the gas-phase dissociative ionization e⁻ + CF3COOH → CF3CO⁺ + OH + 2 e⁻, parent molecule: trifluoroacetic acid by ωB97M-V//ωB97X-D3(BJ) -> thermochemical threshold energy at 0 K 13.22 eV
Ir_5/SiO2(101) (α-cristobalite, 4.9 NH2 nm⁻²), most stable configuration found, no reaction with the surface by DFT (PBEsol) (remark: the same calculation in r2SCAN+rVV10 missed its lab check; may include a change of the surface itself; rests on an intact structure that is metastable against reacting with the surface; the surface is metastable, as it has a lower form) -> binding energy per atom against isolated adatoms (positive if bound) 1.24 eV, energy to detach one atom as an isolated adatom 1.74 eV, energy per atom relative to the bulk metal 3.34 eV, binding energy per atom against free atoms (positive if bound) 5.04 eV
thermal ALD of RuSi on Ru/Si-terminated CsCl-type RuSi(110) from Ru(chd)(CO)3, then SiH4, then H2, doses: 10 Pa for 2 s then 100 Pa for 10 s then 100 Pa for 10 s, with 5 s purges, chd: 1,3-cyclohexadiene by a mean-field microkinetic model on r2SCAN+rVV10//rev-vdW-DF2 (worse than guessing on published processes) (remark: this model missed its lab check; growth from the precursor alone may be false; the model has no sink for the precursor's carbon, so any that stays limits growth; self-limited growth, off the film's composition) -> net Ru growth per cycle (400 °C) 0.76 atoms/nm², net Si growth per cycle (400 °C) 1.1 atoms/nm²
single-layer CuInP2S6 with the CuInP2S6 structure, ε_biaxial = -2%, optimized from a polar input structure, P along +z by HSE06 on r2SCAN+rVV10 geometries (remark: not checked against measurements) -> out-of-plane 2D polarization (positive upward) 4.320 pC/m, electrostatic potential step (vacuum above minus below) 0.488 V
aqueous reaction Si(OH)3-OH + H2F3⁻ (Si–O bond scission), extra explicit waters: 3, etchant: 1 M, mechanism: associative by ωB97M-V/SMD//B3LYP-D4 (remark: this method missed its lab check) -> Gibbs energy barrier at 25 °C (largest rise from the reactants or any minimum reached first) 45.7 kJ/mol, log10 of the Eyring rate per bond in s⁻¹ (25 °C, 1 mol/L of etchant) 4.8, log10 of the second-order Eyring rate constant per bond in L mol⁻¹ s⁻¹ (25 °C, dilute limit) 4.8
amorphous 1:2:1 indium-gallium-zinc oxide, O atom (bonded to 2 Ga and 1 Zn at 1.85 to 2.00 Å), defect-free, melt-quenched sample 2 by r2SCAN meta-GGA (remark: such values missed their lab check; a learned potential made the glass) -> quadrupole coupling C_Q of ¹⁷O 6.25 MHz, field-gradient asymmetry η 0.48
NHNH* → NHN* + H* on Ru(10-15) by RPBE//rev-vdW-DF2 (remark: not checked against measurements) -> reaction energy (each species adsorbed separately) -0.48 eV
theta-alumina, nearest-neighbor V_O–V_Al pair, charge 0, spin 1/2, on the Al site with 4 O at a mean 1.77 Å and the O site with 3 Al at a mean 1.83 Å, about Cs symmetry, nucleus: Al with 4 O at 1.73 to 1.80 Å, 3.21 Å from the atom with the most spin by DD-PBE0 on HSE06 geometries (remark: the isotropic part lacks core polarization) -> isotropic ²⁷Al hyperfine coupling a -0.39 MHz, axial ²⁷Al hyperfine coupling b (A∥ = a + 2b) 0.60 MHz
CH3NH* dissociation into CH3* and NH* on the Al/Ir-terminated IrAl(110) surface by optB88-vdW//rev-vdW-DF2 (remark: not checked against measurements) -> reaction energy (each species adsorbed separately) -0.11 eV
gaseous Zr(MeCp)Me3 by PBE0-D3(BJ) -> shortest Zr-C distance (centre to ligand) 2.237 Å, longest Zr-C distance (centre to ligand) 2.524 Å, intrinsic atomic orbital charge on the central Zr 1.44 e, Bader charge on the central Zr 2.19 e
zinc-blende GeSi (F-43m), interstitial Ta by r2SCAN meta-GGA (remark: the spin is unsure; a lower state may be missing) -> unpaired electrons (charge 0) 1, unpaired electrons (charge -1) 0.0, local moment on the Ta atom (charge 0, in its PAW sphere) 0.30 μB
H–Ga pair (neutral atoms, isolated), head-on approach along the lowest potential curve found, at the stated c.m. energy by scalar-relativistic LDA (remark: not checked against measurements) -> distance of closest approach (at 1 eV) 1.075 Å, distance of closest approach (at 3 eV) 1.001 Å, distance of closest approach (at 10 eV) 0.848 Å, distance of closest approach (at 30 eV) 0.652 Å, distance of closest approach (at 100 eV) 0.4355 Å, distance of closest approach (at 300 eV) 0.2863 Å
H-adsorbed InP(110) (θ = 8.2 H/nm², initially adsorbate-free surface), 1.47 nm² supercell by r2SCAN+rVV10 (remark: this method missed its lab check on level shifts) -> highest occupied level of the slab's upper half (relative to vacuum) -5.27 eV, lowest unoccupied level of the slab's upper half (relative to vacuum) -3.59 eV
gaseous AlF(OCH3)2 by RPBE//r2SCAN+rVV10 (remark: only r2SCAN+rVV10 has a lab check's verdict) -> dimerisation energy (per dimer, negative if bound) -2.26 eV
wurtzite aluminum nitride, nearest-neighbor H_i–V_N pair, charge -1, spin 1/2, about C1 symmetry, nucleus: Al with 3 N at 1.90 to 1.94 Å, 3.07 Å from the atom with the most spin by DD-PBE0 on HSE06 geometries -> quadrupole coupling eQVzz/h of ²⁷Al 3.86 MHz, net spin on the atom (in its Voronoi cell) 0.162 electrons
amorphous InGaZnO4 (cooled at 270 K/ps), O atom (neighbours Ga at 1.88 Å (which has 4 O), In at 2.18 Å (6 O), In at 2.26 Å (5 O), In at 2.29 Å (5 O); 2.72 Å from the defect) at an O vacancy (charge 0; the missing O was bonded to 2 In and 2 Zn; nearest metals Zn at 1.5 Å, Zn at 1.9 Å, In at 1.9 Å, In at 2.4 Å and Ga at 3.5 Å) by r2SCAN with a full core hole (remark: such values missed their lab check; a learned potential made the glass) -> shift of the onset of the O K-edge absorption (relative to the same atom without the defect) -0.43 eV, shift of the centroid of the O K-edge absorption (relative to the same atom without the defect) -0.05 eV
Σ83 (992)[1-10] symmetric tilt grain boundary in bcc W by RPBE (remark: not checked against measurements) -> work of separation 4.39 J/m²
gaseous Ru(Me-amd)(CO)2⁻, singlet, anion of: dicarbonyl(N,N'-dimethylacetamidinato)ruthenium by ωB97X-D3(BJ) -> Ru-N distance (center to ligand) 2.165 Å, Ru-C distance (center to ligand) 1.814 Å, C-Ru-C angle 89 degrees, smallest C-Ru-N angle 105 degrees, largest C-Ru-N angle 166 degrees, N-Ru-N angle 62 degrees
FSG (SiOF) with 7 at.% F (modeled as Si36F8O68), reaction Si-F + HF → Si-F + HF of one molecule with one Si-F bond, one typical site, r(Si–F) = 1.59 Å, CN of attacked Si = 1 F + 3 O, CN of leaving F = 1 Si by r2SCAN+rVV10 (remark: the glass is a bond-switching model) -> zero-point correction to the energy of the molecule beside the bond before it reacts (relative to the free gas and the empty glass) 0.06 eV, zero-point correction to the transition-state energy (relative to the free gas and the empty glass) 0.00 eV
gaseous Cl5Sb in the saturated vapor over solid Sb2Cl10 (SMILES [Cl][Sb-]1([Cl])([Cl])([Cl])[Cl+][Sb-]([Cl])([Cl])([Cl])([Cl])[Cl+]1), molecular solid crystallizing in P21/c, primitive cell containing 4 formula units by PBE0-D4//rev-vdW-DF2 (remark: the same calculation in rev-vdW-DF2 missed its lab check on differences between like compounds; melting and decomposition are ignored) -> mole fraction (at the temperature where the vapor pressure is 1 Torr) 1
[Fe(H2O)6]²⁺ + C2H3N3 ⇌ [Fe(C2H3N3)(H2O)5]²⁺ + H2O in water, ligand, in any protonation state: 1,2,4-triazole by PBE0-D3(BJ)/SMD//B3LYP-D4 with no outer waters (remark: the same calculation in ωB97M-V/SMD missed its lab check; the method's mean absolute error on like measurements is 8.8 log units) -> log10 of the binding constant at 25 °C 2.1
TaF4 on N-terminated ε-TaN(10-11) by RPBE//rev-vdW-DF2 (remark: the same calculation in rev-vdW-DF2 missed its lab check on binding energies) -> harmonic free energy of adsorption at 10 Pa (200 °C) -1.63 eV, harmonic free energy of adsorption at 10 Pa (300 °C) -1.33 eV, harmonic free energy of adsorption at 10 Pa (400 °C) -1.04 eV
4H-SiC (P63mc), B on C's site next to interstitial F, in its lowest form at each charge by r2SCAN meta-GGA (remark: not checked against measurements) -> lowest principal value of the elastic dipole (positive if it expands the crystal) (charge +2, Fermi level at the valence band top) 5.8 eV, middle principal value of the elastic dipole (positive if it expands the crystal) (charge +2, Fermi level at the valence band top) 22.6 eV, highest principal value of the elastic dipole (positive if it expands the crystal) (charge +2, Fermi level at the valence band top) 29.6 eV
bcc-Mo bicrystal, asymmetric Σ23 (5 -14 3)/(-5 -13 6), 40.5°, with C interstitial at the boundary, site at rank 52 of 82 in descending stability according to a machine-learned interatomic potential, solute atoms per area 0.66 nm⁻² by r2SCAN meta-GGA -> shortest C-Mo distance 1.99 Å, Bader charge of the C solute -1.58 e, Voronoi volume of the C solute 9.3 Å³